Simulation summary

Calculations on interstitial H near the interface of HfO2 on GaN(0001) (2.5 Å into the GaN from interface 1, the Ga face, (0001), of GaN against HfO2, bonded to 1 N at charge +1, bonded to 3 Ga at charge -1) with HSE (remark: one site in one model; this method missed its lab check) yield a transition level above valence band of GaN (+1/-1) of 2.85 eV, a transition level below conduction band of GaN (+1/-1) of 0.36 eV, a transition level above valence band of amorphous HfO2 (+1/-1) of 3.92 eV and a transition level below conduction band of amorphous HfO2 (+1/-1) of 1.63 eV. With TASK, we obtain for Si on Ga's site with added H near the interface of Si3N4 on the polar faces of GaN (depth 5.9 Å in the GaN, Ga-polar (0001) face against Si3N4, interface 1) (remark: one site in one model; the passivant doesn't stay bonded at the defect; the same calculation in HSE06 missed its lab check) a transition level above valence band of GaN (+2/0) of 1.98 eV. Calculations on the Ga vacancy plus 3 H near the interface of Al2SiO5 on GaN(0001) (depth 3.5 Å in the GaN, Ga-polar (0001) face against Al2SiO5, interface 1) with r²SCAN (remark: one site in one model; a metastable level in HSE06; the same calculation in HSE06 missed its lab check) yield a transition level above valence band of GaN (+1/0) of 0.01 eV. Calculations on a V_O–H pair near the Al2O3/GaN(0001) heterointerface (depth 4.8 Å in a-Al2O3 from interface 1 with the Ga face (0001) of GaN) with TASK (remark: one site in one model; a metastable level in HSE06; includes a wider rearrangement of the stack; the same calculation in HSE06 missed its lab check) yield a transition level above valence band of GaN (0/-1) of 2.86 eV. Calculations on F on N's site with added H near the interface of SiO2 on the polar faces of GaN (depth 3.2 Å in the GaN, Ga-polar (0001) face against SiO2, interface 1) with r²SCAN (remark: one site in one model; an unsure charge correction; its depth differs with its charge; the same calculation in HSE06 missed its lab check) yield a transition level above valence band of GaN (+3/+1) of 0.90 eV. With HSE, we obtain for an N vacancy with added 2 H near the interface of pseudomorphic Al0.25Ga0.75N on GaN(0001) (depth 1.6 Å in the GaN, Ga-polar (0001) face against Al0.25Ga0.75N, interface 1) (remark: one site in one model; one charge is only metastable; its depth differs with its charge; this method missed its lab check) a transition level above valence band of GaN (+2/+1) of -0.17 eV. With r²SCAN, we obtain for an interface-adjacent H interstitial at the coherent Al0.5Ga0.5N/GaN(0001) heterointerface (within GaN at 2.7 Å from interface 1, formed by its Ga face (0001) and Al0.5Ga0.5N, bonding changes from 1 N at charge +1 to 3 Ga at charge -1) (remark: one site in one model; one charge is only metastable; the same calculation in HSE06 missed its lab check) a transition level above valence band of GaN (+1/0) of 3.02 eV.